Computed values

Compound  Symmetry  Case  Method  Remark  Result
Nb₄PtRh₁₁  I4/mmm  -  GGA-PBEsol  doubtful: the average over energy may be far from the value at the Fermi level itself, and can even change the other way  density of states within about 0.4 eV of the Fermi level 0.598 states/eV per atom
Pt₂Cu₅Zn  Pbam  Mn substituting for Cu (site 3 of 3), 1 of 20 replaced  HSE  -  density of states within about 0.4 eV of the Fermi level 0.172 states/eV per atom; spin polarisation near the Fermi level -5.53 %; net spin moment of the cell 4.706 μB; largest spin moment on one atom 4.299 μB
Nb₉Bi₂S₁₆  Cm  middle dopant–dopant configuration  r2SCAN+D3(BJ)  -  density of states within about 0.4 eV of the Fermi level 0.498 states/eV per atom; interaction energy of the pair (negative for attraction) 0.132 eV
Ca2Rh4InSb3  C222  -  GGA-PBEsol  -  density of states within about 0.4 eV of the Fermi level 0.575 states/eV per atom
Nb₃WMo₈  Immm  -  r2SCAN+SOC  -  density of states within about 0.4 eV of the Fermi level 0.494 states/eV per atom
La5Ru2Au  Fmmm  -  r²SCAN  -  density of states within about 0.4 eV of the Fermi level 0.886 states/eV per atom
211 MAX phase Nb₂AlC  -  Sr substituting for Nb, 1 of 16 replaced  HSE12s  -  density of states within about 0.4 eV of the Fermi level 0.299 states/eV per atom
W₂Ta₅Mo  P4/mmm  -  r²SCAN  -  density of states within about 0.4 eV of the Fermi level 0.903 states/eV per atom; energy of mixing from WMo3 and WTa3 in the Fm-3m structure -62.08 meV/atom
La2Co2Pb3GeSi2  C2  -  r²SCAN  -  density of states within about 0.4 eV of the Fermi level 0.395 states/eV per atom; shear modulus (Hill average) 41.47 GPa; Young's modulus (Hill average) 105.9 GPa; energy of mixing from LaCoGe2Si and LaCoPb2Si in the I4mm structure 24.5 meV/atom; Poisson's ratio (Hill average) 0.277; longitudinal speed of sound in a polycrystal 3.922 km/s
Ra₂CaPtO₆  Fm3̄m  -  optB86b-vdW  -  density of states within about 0.4 eV of the Fermi level 0.653 states/eV per atom
Hf₅BN₄  I4/m  O substituting for N, 1 of 12 replaced  GGA-PBEsol  -  density of states within about 0.4 eV of the Fermi level 0.256 states/eV per atom
VIr2Co  P4/mmm  Nb substituting for V, 1 in 8  r²SCAN  -  density of states within about 0.4 eV of the Fermi level 0.606 states/eV per atom
MgHfNi4  F-43m  neutral H interstitial, 24-atom cell  GGA-PBEsol  -  density of states within about 0.4 eV of the Fermi level 0.729 states/eV per atom
Ti4NbN4  I4/m  neutral Ti-on-Nb antisite, 36-atom cell  HSE12  -  density of states within about 0.4 eV of the Fermi level 0.301 states/eV per atom
D019 WIr₃  -  In substituting for Ir, 1 of 18 replaced  rev-vdW-DF2  -  density of states within about 0.4 eV of the Fermi level 0.620 states/eV per atom
Pt₂CuAl  P4/mmm  Be substituting for Cu, 1 of 8 replaced  SG4  -  density of states within about 0.4 eV of the Fermi level 0.215 states/eV per atom
CrZn₈  I4/mmm  -  r²SCAN  -  density of states within about 0.4 eV of the Fermi level 0.263 states/eV per atom; spin polarisation near the Fermi level -0.52 %; largest spin moment on one atom 3.568 μB
AlB2-type zirconium diboride  -  Ru substituting for Zr, 1 of 8 replaced  r2SCAN+SOC  -  density of states within about 0.4 eV of the Fermi level 0.226 states/eV per atom
YRhPt  Imma  -  HISS  -  density of states within about 0.4 eV of the Fermi level 0.591 states/eV per atom
VNi₂Te₃  P2₁/m  -  r²SCAN  -  density of states within about 0.4 eV of the Fermi level 0.594 states/eV per atom
ZrVCu₂Ge₄  P4mm  In substituting for Ge (next to 4 Cu and 4 V), 1 of 16 replaced  r2SCAN+SOC  -  density of states within about 0.4 eV of the Fermi level 0.333 states/eV per atom
C15 CePt₂  -  La substituting for Ce, dopant: La, 25%  PBEsol+SOC  -  density of states within about 0.4 eV of the Fermi level 2.117 states/eV per atom; net spin moment of the cell 1.444 μB; largest spin moment on one atom 0.497 μB; largest orbital moment on one atom, in size 0.358 μB
MoIr₂Al₈  Immm  neutral Mo vacancy, simulation box of 44 atoms  mTASK  -  density of states within about 0.4 eV of the Fermi level 0.184 states/eV per atom
LaTi₂AlO₆  Pmc2₁  neutral Al vacancy, simulation box of 40 atoms  r²SCAN  -  density of states within about 0.4 eV of the Fermi level 0.387 states/eV per atom